DFT results

formula, symmetry, system, method, remark, result, experimental value
In6TeSe3S2, -, 2D sheet, HSE06@PBE, -, calculated bandgap 2.42 eV, -
CsKPtCl3Br3, R3m, on the lattice of CsRbPtCl3Br3, r2SCAN, -, incompressibility 11 GPa, -
Sc2InN3, P-3m1, -, GW (G₀W₀@PBE), -, calculated bandgap 2.05 eV, -
ordered CuAl0.5Ga0.5O2, P312, -, PBEsol, -, formation energy per atom -1.75 eV per atom, -
VMoN2, R-3m, on the lattice of TaMoN2, rev-vdW-DF2, -, electronic DOS in a window of about ±0.2 eV centered on the Fermi energy 0.996 states/eV per atom; average Fermi velocity 2.792 10⁵ m/s; near-E_F spin polarization 44.58 %; maximum site-projected spin moment 1.407 Bohr magnetons, -
InB3N2As2, Imm2, -, r2SCAN+D3(BJ), doubtful, directionally averaged hole effective mass (harmonic mean) 0.546 m_e, -
Nb2Cu3Ag, R-3m, -, PBE, -, D_calc 8.957 g/cm³; average nearest-neighbor distance ⟨d_NN⟩ 2.642 Å; lattice parameter a 4.989 Å; cell length c 12.49 Å; mean bond length between the Cu site and its 12 nearest neighbours 2.729 Å, -
SnCuO2, P4mm, -, LDA, without LO-TO splitting, highest-frequency Γ mode without LO–TO splitting 573 cm⁻¹, -
In2ZrN2S2, P-6m2, at 4 GPa, HSE06, -, calculated bandgap 0.19 eV, -
ordered MgSn0.5Si0.5O3, R3, +1.5% biaxial strain in the (10-10) plane, MACE-MPA-0+D3(BJ) (machine-learned potential), -, E_strain 4.337 meV atom⁻¹; ⟨σ_∥⟩ (tension positive) 4.444 GPa, -
CsCl-type LaIn, -, -, PBEsol, -, electronic DOS in a window of about ±0.2 eV centered on the Fermi energy 0.585 states/eV per atom; average Fermi velocity 3.322 10⁵ m/s; Voigt–Reuss–Hill shear modulus 22.08 GPa; Young's modulus (Voigt–Reuss–Hill average) 58.37 GPa; elastic constant C11 65.79 GPa; elastic constant C12 48.83 GPa, -
LaYAl2O6, R32, -1.2% biaxial strain in the (0001) plane, r2SCAN, -, calculated bandgap 5.15 eV, -
CuGaSi, P4/nmm, -, PBE, -, average volume per atom 16.3 Å³/atom, -
MgCu2Se2, P-4m2, "+1% uniaxial strain along [100], other dimensions held", HSEsol, "doubtful: the step to a band edge, which was taken from another method's bands, may not hold here", calculated bandgap 0.44 eV, -
Mg4HfSiO8, F-43m, -, PBEsol, doubtful, directionally averaged hole effective mass (harmonic mean) 2.667 m_e, -
TiPtPd2Si4, Pm, -, PET-OMAD-S (machine-learned potential), -, formation energy per atom -0.60 eV per atom, -
AgPd, P3m1, +1.2% biaxial strain in the (11-20) plane, EAM (force field), -, average volume per atom 16.0 Å³/atom, -
Ba2SbI, P3m1, on the lattice of Pb2SbI, PBEsol, -, calculated bandgap 0.80 eV, -
Fe3Si, Pm-3n, -, PBE, doubtful: it includes the strain energy of another functional's geometry, formation energy per atom -0.26 eV per atom, "Fe3Si (Fm-3m): formation enthalpy = -93.8 kJ/mol, or -0.243 eV/atom (298 K)"
ZrPtSe4, P-3m1, -, r2SCAN+rVV10, -, average volume per atom 23.6 Å³/atom, -
Ba3Mg2Zr3Sb10, Amm2, -, PBE, -, average volume per atom 28.5 Å³/atom, -
CaCu5-type YCu5, P6/mmm, -, LDA, "doubtful: the average over energy may be far from the value at the Fermi level itself, and can even change the other way", electronic DOS in a window of about ±0.2 eV centered on the Fermi energy 0.551 states/eV per atom, -
GeSi3C3Sn, P3m1, -1.2% biaxial strain in the (11-20) plane, PBE, -, calculated bandgap 0.00 eV, -
2H delafossite AgAlO2, -, +1% biaxial strain in the (0001) plane, PBEsol, -, E_strain 2.192 meV atom⁻¹; ⟨σ_∥⟩ (tension positive) 3.492 GPa, -